Simulation summary

protonolysis reaction WCl5 + (CH3)3CNH2 → W((CH3)3CNH)Cl4 + HCl in the gas phase
functional: ωB97X-D3(BJ)
first reactant's reacting W–Cl bond length: 2.30 Å
Mayer bond index for the W-Cl bond that reacts in the first reactant: 1.10
net charge on the W atom in reactant 1 by Hirshfeld partitioning: 0.51 e
separation between the H and N atoms of the second reactant's reacting bond: 1.02 Å
Mayer's bond order for the reacting hydrogen-nitrogen bond in the second-listed reactant: 0.99

product complex of the vapor-phase ligand redistribution WO2Cl2 + Zn(C2H5)2 → WO2(C2H5)Cl + Zn(C2H5)Cl, spin singlet
functional: ωB97X-D3(BJ)
d(W–Cl) for the bond broken by the reaction: 2.70 Å
MBO of the W–Cl bond that breaks in the reaction: 0.39
d(Zn–C) for the bond broken by the reaction: 4.06 Å
MBO of the Zn–C bond that breaks in the reaction: 0.00
d(W–C) for the bond formed by the reaction: 2.11 Å
Mayer bond order of the new W–C bond made by the reaction: 1.03

gaseous WCl4, name: tungsten tetrachloride
functional: ωB97X-D3(BJ)
W–Cl interatomic distance (central atom to ligand): 2.244 Å
minimum bond angle θ(Cl–W–Cl): 109 °
widest Cl–W–Cl angle: 110 °

intermediate in the gas-phase ligand metathesis WCl6 + BH3 → WHCl5 + BH2Cl, singlet spin state, old bonds retained alongside the new
functional: ωB97X-D3(BJ)
d(W–Cl) for the bond broken by the reaction: 2.54 Å
MBO of the W–Cl bond that breaks in the reaction: 0.54
d(B–H) for the bond broken by the reaction: 1.35 Å
MBO of the B–H bond that breaks in the reaction: 0.37
d(W–H) for the bond formed by the reaction: 1.80 Å
Mayer bond order of the new W–H bond made by the reaction: 0.51

gas-phase reaction WCl5 + Si(NH2)3 → WCl4 + SiCl(NH2)3, second reactant: a molecular model of a K centre, which is a threefold Si with an unpaired electron; surface modeled: silicon nitride
functional: ωB97X-D3(BJ)
first reactant's reacting W–Cl bond length: 2.30 Å
Mayer bond index for the W-Cl bond that reacts in the first reactant: 1.10
net charge on the W atom in reactant 1 by Hirshfeld partitioning: 0.51 e

post-reaction complex in the gas-phase reaction of WCl5 with SiH(NH2)3 to give WHCl4 and SiCl(NH2)3, doublet; second reactant: a molecular model of a hydride on nitride; surface modeled: silicon nitride
functional: ωB97X-D3(BJ)
d(W–Cl) for the bond broken by the reaction: 4.17 Å
MBO of the W–Cl bond that breaks in the reaction: 0.00
d(Si–H) for the bond broken by the reaction: 3.23 Å
MBO of the Si–H bond that breaks in the reaction: 0.00
d(W–H) for the bond formed by the reaction: 1.69 Å
Mayer bond order of the new W–H bond made by the reaction: 0.91

WCl6 + SiH(CH3)3 → WHCl5 + SiCl(CH3)3 (gas-phase ligand exchange)
functional: ωB97X-D3(BJ)
first reactant's reacting W–Cl bond length: 2.27 Å
Mayer bond index for the W-Cl bond that reacts in the first reactant: 1.17
net charge on the W atom in reactant 1 by Hirshfeld partitioning: 0.57 e
separation between the Si and H atoms of the second reactant's reacting bond: 1.49 Å
Mayer's bond order for the reacting silicon-hydrogen bond in the second-listed reactant: 0.94
Hirshfeld charge on Si in the second reactant: 0.36 e

protonolysis reaction WCl6 + HN(CH3)2 → W(N(CH3)2)Cl5 + HCl in the gas phase
functional: ωB97X-D3(BJ)
first reactant's reacting W–Cl bond length: 2.27 Å
Mayer bond index for the W-Cl bond that reacts in the first reactant: 1.17
net charge on the W atom in reactant 1 by Hirshfeld partitioning: 0.57 e
separation between the H and N atoms of the second reactant's reacting bond: 1.01 Å
Mayer's bond order for the reacting hydrogen-nitrogen bond in the second-listed reactant: 0.98

the transition state of the gas-phase reaction WCl5 + Si(OCH3)(OSiH3)3 → W(OSi(OSiH3)3)Cl4 + CH3Cl, doublet path, step 1 of 2; second reactant: a molecular model of a methoxy group; surface modeled: silica
functional: ωB97X-D3(BJ)
d(W–Cl) for the bond broken by the reaction: 2.30 Å
MBO of the W–Cl bond that breaks in the reaction: 1.09
d(C–O) for the bond broken by the reaction: 2.26 Å
MBO of the C–O bond that breaks in the reaction: 0.16
d(W–O) for the bond formed by the reaction: 1.86 Å
Mayer bond order of the new W–O bond made by the reaction: 1.06